{"formula": "La2Ru3Ga9", "sg": "Cmcm", "case": "(100) surface", "xc": "r²SCAN", "γ_surf [J m⁻²]": 1.4}